First-principles data

At the HSE06-D3(BJ)//r2SCAN+rVV10 level, the reaction O-H* + HfCl4 → O-HfCl3* + HCl at a full inhibitor layer of FC6H4NH2 (bound by FC6H4NH2 + OH* → C6H5NF* + H2O; 3.3 per nm²) on a-HfO2 slab with 6.7 surface OH per nm² (1.19 nm² cell) (remark: not checked against measurements; one patch of a glass that a learned potential made) shows a reaction energy between isolated reactants and isolated products of -0.66 eV.